DFT results

Formula & Space group & Functional & Result & experiment \\
\hline
CoNbO$_4$ & I4$_1$md & r²SCAN & density 5.85 g/cc; decomposition energy (negative if stable) 68 meV per atom; cohesive energy 5.92 eV atom⁻¹ & - \\
Cu7MnCr8O32 & P-1 & r2SCANh & density 4.21 g/cc; decomposition energy (negative if stable) 25 meV per atom & - \\
rock-salt PbTe & Fm-3m & r²SCAN & density 7.96 g/cc; decomposition energy (negative if stable) -297 meV per atom; cohesive energy 3.05 eV atom⁻¹ & density = 8.16 g/cm³ (given as specific gravity), cohesive energy = 465 kJ/mol (heats of formation) \\
PbBi3O7 & C2221 & r²SCAN & density 9.34 g/cc; cohesive energy 3.79 eV atom⁻¹ & - \\
silver orthovanadate & C2/c & r²SCAN & density 6.30 g/cc; decomposition energy (negative if stable) -49 meV per atom; cohesive energy 4.33 eV atom⁻¹ & - \\
CaF$_6$Mg$_2$ & P$\bar{3}$1m & r²SCAN & density 3.00 g/cc; decomposition energy (negative if stable) 25 meV per atom; cohesive energy 5.14 eV atom⁻¹ & - \\
rhombohedral Ir$_{2}$Ac$_{4}$I & #166 & r2SCAN+D4 & density 9.32 g/cc; decomposition energy (negative if stable) 11 meV per atom; density of states at the Fermi energy 0.56 per eV per atom & - \\
Cu$_6$GeZn$_5$ & P2/m & r2SCAN+rVV10 & density 8.65 g/cc; decomposition energy (negative if stable) 39 meV per atom; cohesive energy 3.16 eV atom⁻¹; density of states at the Fermi energy 0.24 per eV per atom & - \\
alpha-ruthenium tetraphosphide & - & r2SCAN+rVV10 & density 4.86 g/cc; decomposition energy (negative if stable) 16 meV per atom; cohesive energy 4.70 eV atom⁻¹ & density = 4.86 g/cm³ (r (CdP4 type), 298 K, X-ray density) \\
monoclinic copper(II) fluoride & - & r²SCAN & density 4.90 g/cc; cohesive energy 3.72 eV atom⁻¹ & density = 4.85 g/cm³, cohesive energy = 3.55 eV per atom (heats of formation) \\
Ba4TiNb9O18 & P4/mmm & r²SCAN & density 6.74 g/cc; decomposition energy (negative if stable) 5 meV per atom; cohesive energy 6.66 eV atom⁻¹; density of states at the Fermi energy 0.15 per eV per atom & - \\
CoNi$_2$Sc$_8$ & C2/m & r²SCAN & density 4.17 g/cc; decomposition energy (negative if stable) 3 meV per atom; cohesive energy 4.44 eV atom⁻¹; density of states at the Fermi energy 0.81 per eV per atom & - \\
STGS & P321 & r²SCAN & density 5.11 g/cc; decomposition energy (negative if stable) -19 meV per atom; cohesive energy 6.01 eV atom⁻¹ & density = 5.12 g/cm³ (langasite type, single crystal, 298 K) \\
alpha-Ga2O3 & R-3c & r²SCAN & density 6.42 g/cc; decomposition energy (negative if stable) 16 meV per atom; cohesive energy 4.87 eV atom⁻¹ & density = 6480 kg/m³ (α); Ga2O3 (β, monoclinic, C2/m): cohesive energy = 4.9031 eV per atom (0 K) \\
Sr4GeN4 & P21/c & r²SCAN & density 4.83 g/cc; decomposition energy (negative if stable) -6 meV per atom; cohesive energy 4.15 eV atom⁻¹ & - \\
Ba$_{15}$Hf$_{16}$O$_{48}$Sn & I4mm & r2SCAN0 & density 8.36 g/cc; decomposition energy (negative if stable) 17 meV per atom & - \\